DFT results

Calculations on Ga4SnSb2Se (I-42m) with HSEsol yield a V/N of 27.1 Å³/atom.
Calculations on a (101)-oriented surface of low-temperature Mn4Al11 with DFT-r2SCAN yield a γ_surf of 1.47 J/m².
With r2SCAN+U, we obtain for CuMg2V2O8 (P21/c) a bulk modulus B_0 of 113 GPa.
With r2SCAN+rVV10, we obtain for LiB6C (Amm2) a calculated bandgap energy of 1.47 eV.
Calculations on a (0001)-oriented surface of Pd3CdPbS2 (R-3m) with DFT-r2SCAN yield a r²SCAN adsorption energy of C of 3.539 eV, a r2SCAN-calculated adsorption energy E_ads for CH3 of 1.32 eV and a difference in adsorption energy (C minus CH3) at the r2SCAN level of 2.22 eV.
Calculations on the (301) surface of VSbO4 (I41md) with DFT-r2SCAN yield a γ_surf of 1.01 J/m².
With DFT-HSE06, we obtain for Cu2CdSiSeS3 (Cm) a V/N of 20.2 Å³/atom.
With DFT-r2SCAN, we obtain for a (112)-oriented surface of CeCo2GeC (Cmcm) a workfunction of 3.55 eV.
With the study of adsorption in HSE06 (starting from r2SCAN's structures), we obtain for the (001) surface of Rh4SiAs3 (Pm) a CO adsorption energy (HSE06) of -0.97 eV.
Calculations on Al2TeSe4 (I4/m) with r2SCAN+rVV10 yield a G of 25 GPa and a Young's modulus of 56 GPa.
Calculations on a (116)-oriented surface of TbNi2Ge2 (I4/mmm) (NSP calculation) with DFT-r2SCAN yield a γ_surf of 1.40 J/m².
Calculations on CaCdBi2 (P4/nmm) with r2SCAN+rVV10 yield a net magnetization of 0.00 μB/atom.
With r2SCAN+U, we obtain for Ca16Cr15WO48 (P-1) a D_calc of 4.64 g/cm^3 and an energy relative to competing phases of 42 meV per atom.
With a fit to the RPA's screening (on r2SCAN's bands), we obtain for MgTeO4 (P2/c) a screening wavenumber of 1.45 Å⁻¹.
With HSE06, as a correction to r2SCAN+rVV10, we obtain for a (10-11)-oriented surface of GaSiO3 (P-31m) (remark: about 0.7 eV less on a face of like energy) a HSE06 ionization potential of 7.60 eV and a HSE06 electron affinity of 2.11 eV.
Calculations on SrCu (Pm-3m) with r2SCAN+rVV10 yield a D_calc of 4.86 g/cm^3, an energy relative to competing phases of 169 meV per atom, a cohesive energy E_c of 2.92 eV/atom and a DOS at the Fermi level of 0.77 per eV per atom.